Computed values

| compound | space group | functional | bulk modulus [GPa] |
|---|---|---|---|
| MnSb$_{2}$O$_{6}$ (manganese antimonate) | P321, trigonal | r2SCAN+U | 159 |
| ordered InTe$_{0.5}$Se$_{0.5}$ | R3m, rhombohedral | r2SCAN+rVV10 | 26 |